CoAuSe4 (P2/m) by r²SCAN => average net Bader charge per Co atom 0.58 e, average net Bader charge per Au atom 0.16 e, average net Bader charge per Se atom -0.18 e
ZrCo2Ga3 (P6/mmm) by r²SCAN => average net Bader charge per Zr atom 1.54 e, average net Bader charge per Co atom -0.58 e, average net Bader charge per Ga atom -0.13 e
PtOCl3 (P2/c) by r²SCAN+rVV10 => average net Bader charge per Pt atom 1.10 e, average net Bader charge per O atom -0.27 e, average net Bader charge per Cl atom -0.28 e
C8H7EuO9S (P-1) by r²SCAN+rVV10 => average net Bader charge per Eu atom 2.24 e, average net Bader charge per H atom 0.41 e, average net Bader charge per C atom 0.41 e, average net Bader charge per O atom -1.30 e, average net Bader charge per S atom 3.41 e